Relaxed structures from a DFT study of the reaction O-H* + O-ZnCl* → (O)2Zn* + HCl (later ligand exchange; following O-H* + ZnCl2 → O-ZnCl* + HCl; the grafted Zn is bonded to one O and one OH of the surface) on amorphous SiO2 with 4.1 OH per nm²

They can include metastable forms and reference structures, such as a clean host or a free molecule. Learned potentials proposed many of the starting structures, and made any amorphous part.

A slab (ClH11O60Si29Zn), relaxed in r2SCAN+rVV10 with the first 34 atoms held:
102
Lattice="12.0481 0 0 -0.1842 12.0409 0 0 0 25" pbc="T T F"
H 6.495 8.504 6
H 1.397 2.37 6.221
H 5.891 4.253 6.189
H 11.44 11.547 6.235
O 0.269 11.591 6.618
O 0.771 2.226 6.933
O 8.161 3.645 7.092
H 10.633 4.226 7.212
Si 6.606 3.958 7.436
Si 6.571 8.685 7.449
Si 0.771 0.764 7.654
O 7.192 10.182 7.744
H 2.94 4.14 7.884
Si 9.444 3.98 8.027
O 5.941 2.668 8.148
O 7.549 7.546 8.092
O 5.076 8.57 8.086
O 2.237 0.405 8.21
O 6.488 5.182 8.481
O 9.145 0.083 8.704
O 11.695 0.874 8.784
O 9.067 5.368 8.81
O 3.884 10.753 8.875
O 9.703 2.679 8.951
Si 7.654 6.183 8.968
Si 7.948 10.878 9.001
Si 3.326 0.06 9.347
Si 10.2 1.178 9.301
Si 4.285 9.267 9.312
O 8.806 9.659 9.647
O 2.968 8.441 9.835
O 6.863 11.426 10.101
O 5.329 9.28 10.562
O 2.308 11.819 10.685
Si 3.02 4.294 9.331
O 3.027 5.891 9.46
O 4.472 1.163 9.66
Si 5.367 2.511 9.665
O 4.387 3.743 9.991
O 1.811 3.598 10.159
O 7.321 6.402 10.542
Si 2.855 7.02 10.569
O 6.542 2.621 10.791
O 10.346 1.081 10.901
Si 9.198 9.462 11.213
O 1.407 6.777 11.266
O 11.732 3.261 11.549
O 10.693 9.96 11.492
O 4.127 7.037 11.586
Si 1.298 3.302 11.669
O 9.002 7.944 11.707
Si 7.108 11.476 11.716
O 9.059 3.169 11.775
Si 10.463 2.337 11.924
Si 4.955 8.412 11.913
Si 7.621 2.432 11.986
Si 7.647 7.088 11.964
Si 2.001 0.275 12.138
O 7.954 0.857 12.06
O 8.179 10.347 12.09
O 1.948 1.909 12.219
O 0.329 11.766 12.341
O 6.405 8.011 12.474
O 1.684 4.564 12.651
Si 1.175 6.115 12.731
O 5.867 11.318 12.747
Si 11.426 10.558 12.8
O 3.974 9.264 12.865
O 7.897 6.086 13.209
O 11.702 6.138 13.323
O 2.743 11.618 13.271
O 10.738 1.804 13.412
O 0.236 9.304 13.369
O 7.136 2.797 13.493
O 1.961 7.156 13.712
O 10.374 11.213 13.849
Si 3.369 10.288 13.966
Si 1.179 8.444 14.368
Si 5.963 11.316 14.406
Si 10.333 0.655 14.491
O 9.695 7.182 14.74
Si 7.426 1.871 14.816
Si 8.194 6.535 14.754
Si 11.179 6.609 14.801
O 6.239 0.798 14.936
O 8.806 1.044 14.869
O 2.298 9.476 14.891
H 7.249 9.52 14.862
O 4.556 10.736 14.945
O 7.217 10.489 14.957
O 7.156 7.736 15.173
O 0.159 7.716 15.418
O 11.284 0.713 15.786
O 11.076 5.284 15.786
O 8.083 5.355 15.809
H 7.07 3.774 15.888
O 7.454 2.9 16.087
H 11.868 4.864 16.138
H 6.868 7.704 16.089
H 11.08 1.353 16.483
Zn 9.281 4.184 16.55
Cl 10.44 3.014 17.883

A slab (ClH11O60Si29Zn), relaxed in r2SCAN+rVV10 with the first 34 atoms held:
102
Lattice="12.0481 0 0 -0.1842 12.0409 0 0 0 25" pbc="T T F"
H 6.495 8.504 6
H 1.397 2.37 6.221
H 5.891 4.253 6.189
H 11.44 11.547 6.235
O 0.269 11.591 6.618
O 0.771 2.226 6.933
O 8.161 3.645 7.092
H 10.633 4.226 7.212
Si 6.606 3.958 7.436
Si 6.571 8.685 7.449
Si 0.771 0.764 7.654
O 7.192 10.182 7.744
H 2.94 4.14 7.884
Si 9.444 3.98 8.027
O 5.941 2.668 8.148
O 7.549 7.546 8.092
O 5.076 8.57 8.086
O 2.237 0.405 8.21
O 6.488 5.182 8.481
O 9.145 0.083 8.704
O 11.695 0.874 8.784
O 9.067 5.368 8.81
O 3.884 10.753 8.875
O 9.703 2.679 8.951
Si 7.654 6.183 8.968
Si 7.948 10.878 9.001
Si 3.326 0.06 9.347
Si 10.2 1.178 9.301
Si 4.285 9.267 9.312
O 8.806 9.659 9.647
O 2.968 8.441 9.835
O 6.863 11.426 10.101
O 5.329 9.28 10.562
O 2.308 11.819 10.685
Si 3.017 4.292 9.331
O 3.013 5.889 9.459
O 4.471 1.165 9.66
Si 5.366 2.513 9.665
O 4.387 3.746 9.99
O 1.811 3.59 10.158
O 7.319 6.406 10.541
Si 2.847 7.019 10.568
O 6.542 2.624 10.791
O 10.346 1.081 10.901
Si 9.2 9.464 11.213
O 1.401 6.78 11.27
O 10.696 9.959 11.493
O 11.732 3.261 11.551
O 4.123 7.032 11.581
Si 1.298 3.3 11.67
O 8.998 7.946 11.707
Si 7.108 11.476 11.717
O 9.059 3.168 11.775
Si 10.463 2.337 11.925
Si 4.952 8.407 11.907
Si 7.619 2.435 11.987
Si 7.648 7.085 11.966
Si 2.006 0.273 12.141
O 7.948 0.859 12.062
O 8.182 10.35 12.089
O 1.949 1.908 12.222
O 0.337 11.759 12.351
O 6.393 7.994 12.481
O 1.689 4.566 12.646
Si 1.176 6.115 12.735
O 5.871 11.305 12.748
Si 11.425 10.558 12.805
O 3.973 9.254 12.866
O 7.908 6.075 13.201
O 11.708 6.133 13.336
O 2.758 11.619 13.27
O 10.739 1.803 13.412
O 0.229 9.301 13.378
O 7.132 2.804 13.492
O 1.964 7.159 13.712
O 10.368 11.216 13.847
Si 3.377 10.287 13.964
Si 1.182 8.446 14.371
Si 5.974 11.313 14.408
Si 10.326 0.657 14.493
Si 8.217 6.537 14.745
O 9.708 7.193 14.738
Si 7.415 1.876 14.816
Si 11.189 6.611 14.814
O 6.227 0.801 14.921
O 8.801 1.058 14.867
O 2.302 9.479 14.889
H 7.302 9.548 14.944
O 4.572 10.712 14.943
O 7.241 10.519 14.966
O 7.257 7.785 15.201
O 0.171 7.716 15.428
H 6.383 7.559 15.526
O 11.275 0.71 15.788
O 8.081 5.33 15.764
O 11.075 5.294 15.805
H 7.059 3.775 15.884
O 7.424 2.896 16.094
H 11.859 4.89 16.19
H 11.073 1.35 16.485
Zn 9.267 4.18 16.55
Cl 10.427 3.014 17.882

A slab (ClH11O60Si29Zn), relaxed in r2SCAN+rVV10 with the first 34 atoms held:
102
Lattice="12.0481 0 0 -0.1842 12.0409 0 0 0 25" pbc="T T F"
H 6.495 8.504 6
H 1.397 2.37 6.221
H 5.891 4.253 6.189
H 11.44 11.547 6.236
O 0.269 11.59 6.618
O 0.771 2.226 6.933
O 8.161 3.645 7.092
H 10.634 4.226 7.212
Si 6.606 3.958 7.436
Si 6.571 8.685 7.449
Si 0.771 0.764 7.654
O 7.192 10.182 7.744
H 2.94 4.14 7.884
Si 9.444 3.98 8.027
O 5.941 2.668 8.148
O 7.549 7.546 8.092
O 5.076 8.57 8.086
O 2.237 0.405 8.21
O 6.488 5.182 8.481
O 9.145 0.083 8.704
O 11.695 0.874 8.784
O 9.067 5.368 8.81
O 3.884 10.753 8.875
O 9.703 2.679 8.951
Si 7.654 6.183 8.968
Si 7.948 10.878 9
Si 3.326 0.06 9.346
Si 10.2 1.178 9.301
Si 4.285 9.267 9.312
O 8.806 9.659 9.647
O 2.968 8.441 9.835
O 6.863 11.426 10.101
O 5.329 9.28 10.562
O 2.308 11.819 10.685
Si 3.014 4.295 9.332
O 3.01 5.891 9.463
O 4.471 1.164 9.661
Si 5.365 2.515 9.668
O 4.385 3.747 9.989
O 1.808 3.595 10.163
O 7.326 6.416 10.537
Si 2.853 7.021 10.574
O 6.532 2.622 10.806
O 10.351 1.086 10.902
Si 9.201 9.465 11.212
O 1.409 6.788 11.282
O 10.695 9.977 11.481
O 11.731 3.263 11.559
O 4.134 7.03 11.58
Si 1.298 3.306 11.675
O 9.005 7.954 11.714
Si 7.113 11.487 11.704
O 9.052 3.176 11.773
Si 10.455 2.347 11.922
Si 4.965 8.402 11.912
O 7.969 0.86 12.04
Si 7.618 2.434 11.998
Si 7.658 7.078 11.972
Si 2.015 0.279 12.143
O 8.188 10.361 12.099
O 1.954 1.913 12.223
O 0.339 11.777 12.364
O 6.413 8.006 12.481
O 1.677 4.57 12.656
Si 1.171 6.121 12.745
O 5.871 11.331 12.729
Si 11.438 10.558 12.791
O 3.974 9.259 12.852
O 7.925 6.053 13.182
O 11.698 6.155 13.337
O 0.25 9.302 13.342
O 2.769 11.621 13.269
O 10.715 1.811 13.415
O 7.148 2.757 13.516
O 1.96 7.158 13.729
O 10.369 11.196 13.848
Si 3.378 10.278 13.96
Si 1.181 8.455 14.366
Si 5.96 11.291 14.38
Si 10.341 0.652 14.485
H 8.045 10.474 14.544
O 8.784 0.932 14.839
Si 7.43 1.835 14.845
Si 8.18 6.474 14.757
Si 11.172 6.641 14.812
O 9.675 7.172 14.76
O 2.293 9.493 14.885
O 7.153 10.297 14.865
O 4.582 10.69 14.938
O 6.247 0.748 14.953
H 7.074 8.445 15.09
O 7.091 7.505 15.323
O 0.14 7.766 15.415
O 8.194 5.175 15.679
O 11.293 0.706 15.773
O 11.157 5.333 15.831
H 7.255 3.75 15.909
O 7.459 2.814 16.13
H -0.072 5.017 16.227
H 11.126 1.362 16.467
Zn 9.451 4.212 16.561
Cl 10.551 2.99 17.887

A slab (ClH11O60Si29Zn), relaxed in r2SCAN+rVV10 with the first 34 atoms held:
102
Lattice="12.0481 0 0 -0.1842 12.0409 0 0 0 25" pbc="T T F"
H 6.495 8.504 6
H 1.397 2.37 6.221
H 5.891 4.253 6.189
H 11.44 11.547 6.235
O 0.269 11.591 6.618
O 0.771 2.226 6.933
O 8.161 3.645 7.092
H 10.633 4.226 7.212
Si 6.606 3.958 7.436
Si 6.571 8.685 7.449
Si 0.771 0.764 7.654
O 7.192 10.182 7.744
H 2.94 4.14 7.884
Si 9.444 3.98 8.027
O 5.941 2.668 8.148
O 7.549 7.546 8.092
O 5.076 8.57 8.086
O 2.237 0.405 8.21
O 6.488 5.182 8.481
O 9.145 0.083 8.704
O 11.695 0.874 8.784
O 9.067 5.368 8.81
O 3.884 10.753 8.875
O 9.703 2.679 8.951
Si 7.654 6.183 8.968
Si 7.948 10.878 9.001
Si 3.326 0.06 9.347
Si 10.2 1.178 9.301
Si 4.285 9.267 9.312
O 8.806 9.659 9.647
O 2.968 8.441 9.835
O 6.863 11.426 10.101
O 5.329 9.28 10.562
O 2.308 11.819 10.685
Si 3.015 4.295 9.332
O 3.012 5.891 9.462
O 4.471 1.164 9.66
Si 5.366 2.514 9.668
O 4.385 3.747 9.988
O 1.809 3.596 10.163
O 7.325 6.416 10.538
Si 2.853 7.021 10.574
O 6.532 2.622 10.806
O 10.35 1.086 10.902
Si 9.2 9.465 11.212
O 1.409 6.786 11.281
O 10.694 9.977 11.483
O 11.731 3.262 11.557
O 4.134 7.03 11.58
Si 1.298 3.306 11.675
O 9.004 7.954 11.715
Si 7.112 11.487 11.704
O 9.051 3.175 11.772
Si 10.455 2.347 11.921
Si 4.964 8.402 11.912
O 7.968 0.86 12.041
Si 7.617 2.434 11.998
Si 7.657 7.078 11.972
Si 2.014 0.279 12.143
O 8.187 10.361 12.099
O 1.954 1.913 12.223
O 0.337 11.778 12.363
O 6.412 8.006 12.481
O 1.676 4.57 12.656
Si 1.17 6.121 12.744
O 5.869 11.331 12.728
Si 11.437 10.559 12.792
O 3.973 9.259 12.852
O 7.924 6.053 13.182
O 11.697 6.156 13.335
O 0.249 9.305 13.344
O 2.767 11.62 13.269
O 10.715 1.812 13.415
O 7.147 2.759 13.516
O 1.959 7.158 13.729
O 10.367 11.198 13.848
Si 3.377 10.278 13.96
Si 1.181 8.455 14.366
Si 5.959 11.291 14.379
Si 10.339 0.654 14.486
H 8.042 10.469 14.53
O 8.783 0.936 14.841
Si 7.427 1.837 14.846
Si 8.179 6.474 14.757
Si 11.171 6.641 14.81
O 9.674 7.172 14.758
O 2.293 9.492 14.886
O 7.153 10.298 14.862
O 4.581 10.69 14.938
O 6.245 0.748 14.951
H 7.073 8.446 15.09
O 7.091 7.506 15.323
O 0.14 7.765 15.415
O 8.193 5.176 15.679
O 11.292 0.707 15.774
O 11.156 5.332 15.829
H 7.249 3.75 15.911
O 7.453 2.814 16.131
H -0.073 5.022 16.231
H 11.123 1.362 16.469
Zn 9.451 4.214 16.562
Cl 10.547 2.992 17.889

A slab (H10O60Si29Zn), relaxed in r2SCAN+rVV10 with the first 34 atoms held:
100
Lattice="12.0481 0 0 -0.1842 12.0409 0 0 0 25" pbc="T T F"
H 6.495 8.504 6
H 1.397 2.37 6.221
H 5.891 4.253 6.189
H 11.44 11.547 6.235
O 0.269 11.591 6.618
O 0.771 2.226 6.933
O 8.161 3.645 7.092
H 10.633 4.226 7.212
Si 6.606 3.958 7.436
Si 6.571 8.685 7.449
Si 0.771 0.764 7.654
O 7.192 10.182 7.744
H 2.94 4.14 7.884
Si 9.444 3.98 8.027
O 5.941 2.668 8.148
O 7.549 7.546 8.092
O 5.076 8.57 8.086
O 2.237 0.405 8.21
O 6.488 5.182 8.481
O 9.145 0.083 8.704
O 11.695 0.874 8.784
O 9.067 5.368 8.81
O 3.884 10.753 8.875
O 9.703 2.679 8.951
Si 7.654 6.183 8.968
Si 7.948 10.878 9.001
Si 3.326 0.06 9.347
Si 10.2 1.178 9.301
Si 4.285 9.267 9.312
O 8.806 9.659 9.647
O 2.968 8.441 9.835
O 6.863 11.426 10.101
O 5.329 9.28 10.562
O 2.308 11.819 10.685
Si 3.008 4.297 9.323
O 3.008 5.893 9.451
O 4.464 1.167 9.656
Si 5.353 2.518 9.659
O 4.372 3.749 9.984
O 1.797 3.592 10.139
O 7.324 6.452 10.524
Si 2.855 7.02 10.564
O 6.512 2.634 10.785
O 10.348 1.102 10.894
Si 9.162 9.502 11.243
O 1.404 6.785 11.262
O 11.713 3.309 11.518
Si 1.281 3.305 11.647
O 4.13 7.027 11.576
O 10.607 10.075 11.628
O 9.01 3.204 11.706
O 9.006 7.98 11.739
Si 7.071 11.515 11.712
Si 10.42 2.4 11.865
Si 4.982 8.388 11.917
O 7.949 0.884 12.016
Si 7.588 2.454 11.98
Si 7.686 7.065 11.97
Si 1.999 0.274 12.139
O 8.108 10.357 12.116
O 1.925 1.912 12.206
O 0.328 11.781 12.388
O 6.406 7.922 12.524
O 1.693 4.561 12.632
Si 1.179 6.109 12.717
O 5.825 11.383 12.735
O 4.004 9.241 12.876
Si 11.396 10.635 12.924
O 8.031 5.935 13.051
O 10.695 1.854 13.338
O 11.713 6.103 13.328
O 2.747 11.599 13.258
O 7.069 2.809 13.47
O 0.158 9.33 13.455
O 1.934 7.17 13.705
Si 3.375 10.272 13.96
O 10.475 11.341 14.088
Si 1.148 8.447 14.383
Si 5.923 11.36 14.396
Si 8.636 5.577 14.511
Si 10.295 0.843 14.553
O 9.401 4.197 14.564
O 8.686 0.98 14.742
H 8.003 10.58 14.655
Si 7.352 1.924 14.834
O 6.162 0.832 14.933
Si 11.296 6.455 14.869
O 9.727 6.749 14.943
O 2.287 9.468 14.879
O 7.099 10.385 14.917
O 4.546 10.73 14.949
O 0.155 7.682 15.447
Zn 10.687 3.286 15.498
O 7.423 5.564 15.609
H 6.755 6.252 15.577
O 11.054 1.501 15.807
O 11.69 5.107 15.816
H 7.257 3.796 16.057
O 7.34 2.835 16.153
H 0.405 5.219 16.393

A slab (H10O60Si29Zn), relaxed in r2SCAN+rVV10 with the first 34 atoms held:
100
Lattice="12.0481 0 0 -0.1842 12.0409 0 0 0 25" pbc="T T F"
H 6.495 8.504 6
H 1.397 2.37 6.221
H 5.891 4.253 6.189
H 11.44 11.547 6.235
O 0.269 11.591 6.618
O 0.771 2.226 6.933
O 8.161 3.645 7.092
H 10.633 4.226 7.212
Si 6.606 3.958 7.436
Si 6.571 8.685 7.449
Si 0.771 0.764 7.654
O 7.192 10.182 7.744
H 2.94 4.14 7.884
Si 9.444 3.98 8.027
O 5.941 2.668 8.148
O 7.549 7.546 8.092
O 5.076 8.57 8.086
O 2.237 0.405 8.21
O 6.488 5.182 8.481
O 9.145 0.083 8.704
O 11.695 0.874 8.784
O 9.067 5.368 8.81
O 3.884 10.753 8.875
O 9.703 2.679 8.951
Si 7.654 6.183 8.968
Si 7.948 10.878 9.001
Si 3.326 0.06 9.347
Si 10.2 1.178 9.301
Si 4.285 9.267 9.312
O 8.806 9.659 9.647
O 2.968 8.441 9.835
O 6.863 11.426 10.101
O 5.329 9.28 10.562
O 2.308 11.819 10.685
Si 3.014 4.301 9.323
O 3.024 5.896 9.449
O 4.465 1.165 9.656
Si 5.351 2.517 9.656
O 4.375 3.748 9.986
O 1.802 3.6 10.139
O 7.328 6.45 10.523
Si 2.859 7.02 10.564
O 6.517 2.625 10.777
O 10.34 1.099 10.895
O 1.403 6.778 11.248
Si 9.152 9.494 11.244
O 11.711 3.307 11.498
Si 1.278 3.309 11.643
O 4.128 7.031 11.582
O 10.587 10.09 11.631
O 9.011 3.202 11.706
O 9.004 7.977 11.747
Si 7.064 11.519 11.708
Si 10.423 2.401 11.86
Si 4.989 8.385 11.922
O 7.948 0.882 12.031
Si 7.59 2.456 11.972
Si 7.69 7.043 11.981
Si 1.99 0.277 12.134
O 8.086 10.345 12.124
O 1.924 1.916 12.203
O 0.314 11.794 12.367
O 6.417 7.924 12.518
O 1.675 4.564 12.634
Si 1.16 6.114 12.705
O 5.809 11.397 12.722
O 4.018 9.248 12.884
Si 11.387 10.651 12.919
O 8.051 5.906 13.04
O 10.71 1.866 13.335
O 11.688 6.117 13.299
O 2.727 11.592 13.256
O 0.154 9.349 13.445
O 7.048 2.815 13.457
O 1.913 7.175 13.693
Si 3.364 10.269 13.961
O 10.472 11.361 14.083
H 7.816 10.199 14.251
Si 1.13 8.45 14.373
Si 5.909 11.354 14.38
Si 8.574 5.552 14.545
Si 10.307 0.86 14.555
O 9.33 4.151 14.592
O 8.704 1.058 14.762
Si 7.342 1.929 14.8
Si 11.265 6.458 14.843
O 6.167 0.824 14.943
O 9.699 6.714 14.947
O 2.276 9.464 14.877
O 7.119 10.417 14.876
O 4.522 10.764 14.951
O 0.122 7.688 15.424
Zn 10.697 3.304 15.468
O 7.343 5.677 15.584
O 11.076 1.517 15.803
O 11.693 5.104 15.773
H 7.085 4.814 15.938
O 7.211 2.9 16.111
H 0.448 5.202 16.295
H 6.726 2.491 16.833

A slab (H10O60Si29Zn), relaxed in r2SCAN+rVV10 with the first 34 atoms held:
100
Lattice="12.0481 0 0 -0.1842 12.0409 0 0 0 25" pbc="T T F"
H 6.495 8.504 6
H 1.397 2.37 6.221
H 5.891 4.253 6.189
H 11.44 11.547 6.235
O 0.269 11.591 6.618
O 0.771 2.226 6.933
O 8.161 3.645 7.092
H 10.633 4.226 7.212
Si 6.606 3.958 7.436
Si 6.571 8.685 7.449
Si 0.771 0.764 7.654
O 7.192 10.182 7.744
H 2.94 4.14 7.884
Si 9.444 3.98 8.027
O 5.941 2.668 8.148
O 7.549 7.546 8.092
O 5.076 8.57 8.086
O 2.237 0.405 8.21
O 6.488 5.182 8.481
O 9.145 0.083 8.704
O 11.695 0.874 8.784
O 9.067 5.368 8.81
O 3.884 10.753 8.875
O 9.703 2.679 8.951
Si 7.654 6.183 8.968
Si 7.948 10.878 9.001
Si 3.326 0.06 9.347
Si 10.2 1.178 9.301
Si 4.285 9.267 9.312
O 8.806 9.659 9.647
O 2.968 8.441 9.835
O 6.863 11.426 10.101
O 5.329 9.28 10.562
O 2.308 11.819 10.685
Si 3.007 4.293 9.334
O 2.998 5.888 9.463
O 4.476 1.163 9.662
Si 5.367 2.516 9.675
O 4.38 3.745 9.989
O 1.797 3.589 10.159
O 7.302 6.466 10.515
Si 2.854 7.02 10.577
O 6.525 2.627 10.837
O 10.318 1.084 10.905
Si 9.222 9.481 11.205
O 1.421 6.79 11.303
O 10.706 10.013 11.468
O 11.727 3.241 11.577
O 4.154 7.018 11.563
Si 1.302 3.305 11.68
O 9.016 7.972 11.713
Si 7.095 11.456 11.705
Si 10.459 2.318 11.946
O 9.034 3.149 11.889
Si 7.654 7.119 11.943
Si 4.957 8.401 11.912
Si 2.026 0.283 12.148
O 7.917 0.836 12.077
Si 7.574 2.405 12.063
O 8.207 10.364 12.1
O 1.971 1.917 12.22
O 0.341 11.802 12.376
O 6.406 8.004 12.507
O 1.694 4.567 12.648
O 5.855 11.21 12.703
Si 1.186 6.118 12.769
O 3.922 9.234 12.824
Si 11.449 10.571 12.792
O 7.96 6.003 13.048
O 0.27 9.31 13.298
O 2.784 11.623 13.268
O 10.725 1.781 13.433
O 11.723 6.144 13.366
O 7.108 2.723 13.59
O 1.967 7.167 13.748
H 9.213 3.961 13.809
O 10.377 11.182 13.87
Si 3.366 10.261 13.95
H 7.954 10.131 14.275
Si 1.169 8.466 14.359
Si 5.973 11.161 14.359
Si 10.303 0.641 14.499
Si 8.538 5.941 14.559
O 9.233 4.431 14.655
O 9.726 7.013 14.809
O 7.189 10.229 14.85
O 6.198 0.63 14.886
O 8.754 0.92 14.851
Si 7.35 1.744 14.928
Si 11.283 6.566 14.908
O 2.265 9.518 14.883
O 4.586 10.589 14.931
O 0.117 7.841 15.416
O 7.413 6.021 15.699
O 11.263 0.872 15.777
H 11.106 4.554 15.788
O 11.579 5.376 15.957
Zn 7.191 4.32 16.143
O 7.182 2.576 16.279
H 11.228 0.258 16.512

A slab (H10O60Si29Zn), relaxed in r2SCAN+rVV10 with the first 34 atoms held:
100
Lattice="12.0481 0 0 -0.1842 12.0409 0 0 0 25" pbc="T T F"
H 6.495 8.504 6
H 1.397 2.37 6.221
H 5.891 4.253 6.189
H 11.44 11.547 6.236
O 0.269 11.59 6.618
O 0.771 2.226 6.933
O 8.161 3.645 7.092
H 10.634 4.226 7.212
Si 6.606 3.958 7.436
Si 6.571 8.685 7.449
Si 0.771 0.764 7.654
O 7.192 10.182 7.744
H 2.94 4.14 7.884
Si 9.444 3.98 8.027
O 5.941 2.668 8.148
O 7.549 7.546 8.092
O 5.076 8.57 8.086
O 2.237 0.405 8.21
O 6.488 5.182 8.481
O 9.145 0.083 8.704
O 11.695 0.874 8.784
O 9.067 5.368 8.81
O 3.884 10.753 8.875
O 9.703 2.679 8.951
Si 7.654 6.183 8.968
Si 7.948 10.878 9
Si 3.326 0.06 9.346
Si 10.2 1.178 9.301
Si 4.285 9.267 9.312
O 8.806 9.659 9.647
O 2.968 8.441 9.835
O 6.863 11.426 10.101
O 5.329 9.28 10.562
O 2.308 11.819 10.685
Si 3.009 4.297 9.323
O 3.01 5.893 9.451
O 4.464 1.167 9.656
Si 5.353 2.518 9.659
O 4.372 3.749 9.984
O 1.797 3.593 10.139
O 7.324 6.453 10.523
Si 2.856 7.02 10.564
O 6.512 2.634 10.785
O 10.348 1.102 10.894
Si 9.162 9.503 11.242
O 1.404 6.784 11.261
O 11.712 3.309 11.517
Si 1.281 3.305 11.647
O 4.13 7.027 11.578
O 10.607 10.078 11.628
O 9.01 3.204 11.706
O 9.007 7.981 11.739
Si 7.071 11.515 11.712
Si 10.42 2.4 11.865
Si 4.982 8.388 11.917
O 7.949 0.884 12.017
Si 7.588 2.455 11.98
Si 7.687 7.065 11.969
Si 1.998 0.274 12.139
O 8.107 10.357 12.115
O 1.925 1.912 12.206
O 0.327 11.782 12.388
O 6.407 7.921 12.524
O 1.692 4.562 12.632
Si 1.178 6.109 12.717
O 5.825 11.382 12.734
O 4.004 9.241 12.877
Si 11.394 10.637 12.925
O 8.033 5.934 13.048
O 10.694 1.856 13.339
O 11.711 6.104 13.327
O 2.748 11.599 13.257
O 7.067 2.811 13.469
O 0.155 9.331 13.456
O 1.933 7.171 13.705
Si 3.375 10.272 13.96
O 10.472 11.343 14.087
Si 1.146 8.447 14.383
Si 5.923 11.36 14.396
Si 8.634 5.576 14.51
Si 10.294 0.845 14.553
O 9.397 4.195 14.57
O 8.685 0.984 14.744
H 8.004 10.586 14.661
Si 7.35 1.927 14.834
O 6.16 0.833 14.931
Si 11.295 6.455 14.869
O 9.726 6.746 14.945
O 2.286 9.469 14.878
O 7.099 10.387 14.916
O 4.546 10.73 14.949
O 0.154 7.682 15.447
Zn 10.69 3.288 15.499
H 6.726 6.233 15.534
O 7.414 5.568 15.602
O 11.055 1.502 15.807
O 11.691 5.106 15.814
H 7.254 3.8 16.054
O 7.328 2.837 16.153
H 0.408 5.216 16.388

A slab (H10O60Si29Zn), relaxed in r2SCAN+rVV10 with the first 34 atoms held:
100
Lattice="12.0481 0 0 -0.1842 12.0409 0 0 0 25" pbc="T T F"
H 6.495 8.504 6
H 1.397 2.37 6.221
H 5.891 4.253 6.189
H 11.44 11.547 6.236
O 0.269 11.59 6.618
O 0.771 2.226 6.933
O 8.161 3.645 7.092
H 10.634 4.226 7.212
Si 6.606 3.958 7.436
Si 6.571 8.685 7.449
Si 0.771 0.764 7.654
O 7.192 10.182 7.744
H 2.94 4.14 7.884
Si 9.444 3.98 8.027
O 5.941 2.668 8.148
O 7.549 7.546 8.092
O 5.076 8.57 8.086
O 2.237 0.405 8.21
O 6.488 5.182 8.481
O 9.145 0.083 8.704
O 11.695 0.874 8.784
O 9.067 5.368 8.81
O 3.884 10.753 8.875
O 9.703 2.679 8.951
Si 7.654 6.183 8.968
Si 7.948 10.878 9
Si 3.326 0.06 9.346
Si 10.2 1.178 9.301
Si 4.285 9.267 9.312
O 8.806 9.659 9.647
O 2.968 8.441 9.835
O 6.863 11.426 10.101
O 5.329 9.28 10.562
O 2.308 11.819 10.685
Si 3.013 4.301 9.322
O 3.021 5.897 9.448
O 4.465 1.166 9.656
Si 5.351 2.518 9.656
O 4.374 3.749 9.986
O 1.801 3.6 10.139
O 7.332 6.45 10.524
Si 2.859 7.02 10.563
O 6.515 2.63 10.777
O 10.341 1.099 10.895
O 1.403 6.778 11.249
Si 9.156 9.496 11.244
O 11.713 3.307 11.5
Si 1.28 3.308 11.644
O 4.129 7.029 11.581
O 10.595 10.087 11.626
O 9.011 3.204 11.702
O 9.007 7.979 11.746
Si 7.068 11.518 11.708
Si 10.423 2.402 11.858
Si 4.991 8.383 11.921
O 7.944 0.886 12.029
Si 7.59 2.46 11.969
Si 7.693 7.046 11.981
Si 1.994 0.276 12.136
O 8.1 10.356 12.122
O 1.925 1.915 12.204
O 0.318 11.793 12.377
O 6.418 7.921 12.516
O 1.677 4.564 12.635
Si 1.162 6.113 12.707
O 5.817 11.391 12.726
O 4.017 9.245 12.883
Si 11.387 10.648 12.919
O 8.056 5.909 13.041
O 10.704 1.866 13.334
O 11.691 6.116 13.302
O 2.735 11.593 13.256
O 7.053 2.821 13.456
O 0.15 9.347 13.452
O 1.915 7.176 13.694
Si 3.368 10.267 13.96
O 10.463 11.358 14.079
Si 1.131 8.449 14.376
H 7.916 10.352 14.387
Si 5.912 11.354 14.383
Si 8.576 5.552 14.546
Si 10.303 0.859 14.552
O 9.332 4.149 14.592
O 8.696 1.044 14.757
Si 7.34 1.929 14.796
Si 11.269 6.455 14.847
O 6.159 0.83 14.933
O 2.277 9.464 14.876
O 7.106 10.409 14.901
O 9.704 6.71 14.953
O 4.528 10.755 14.952
O 0.127 7.685 15.428
Zn 10.699 3.304 15.469
O 7.345 5.674 15.585
O 11.068 1.514 15.802
O 11.698 5.101 15.775
H 7.09 4.81 15.937
O 7.218 2.895 16.111
H 0.455 5.196 16.294
H 6.736 2.487 16.835
